Simulation summary

Compound & Space group & Functional & Cell volume per atom [Å^3/atom] \\
\hline
rhombohedral Rb$_{4}$Bi$_{5}$Te$_{10}$ & R$\bar{3}$m & DFT (r2SCAN) & 38.5 \\